First-principles data

[DFT-PBEsol] RhRb₂F₆ (space group P-3m1): volume = 16.1 Å³ per atom
[PET-OMat-S (machine-learned potential)] Ga₃Co₄Ta (space group I4/mmm): volume = 12.6 Å³ per atom
[DFT-PBEsol] Fe₂MoV (space group P4/mmm): volume = 12.0 Å³ per atom
[DFT-HSE06] NiSeO3 (space group Pnma) (remark: not the ground state): volume = 11.0 Å³ per atom
[DFT-r2SCAN] AlInPd₄La₂ (space group P-3m1): volume = 21.5 Å³ per atom
[DFT-PBEsol] AuCuMn₂Zr₁₂ (space group Cmmm): volume = 19.5 Å³ per atom
[vdW-DF2] AuAgCu₄Y₆ (space group I4/mmm): volume = 23.4 Å³ per atom
[PET-OMat-S (machine-learned potential)] RhIrCs₄Br₁₀ (space group I4/mmm): volume = 40.1 Å³ per atom
[PET-MAD-S 1.6 (machine-learned potential)] Ta4NbMo (space group P4/mmm): volume = 17.7 Å³ per atom
[HISS+SOC] ZrPdGe (space group Pnma): volume = 16.9 Å³ per atom
[r2SCAN+rVV10] NiTa₈ (space group I4/mmm): volume = 17.1 Å³ per atom
[DFT-r2SCAN] Al₄NiSc₂Si₂ (space group I4/mmm): volume = 16.5 Å³ per atom
[r2SCAN+D3(BJ)] Sn₃GaPd₂Sc₆ (space group I4mm): volume = 20.1 Å³ per atom
[DFT-r2SCAN] Al₂Tl₄Mg₃ (space group C2/m): volume = 23.6 Å³ per atom
[MACE-MPA-0 (machine-learned potential)] HgSr₂AsSb (space group Cmc2₁): volume = 31.4 Å³ per atom
[PET-OMat-S (machine-learned potential)] Ti2IrCo2NiAl2 (space group P-4m2): volume = 13.1 Å³ per atom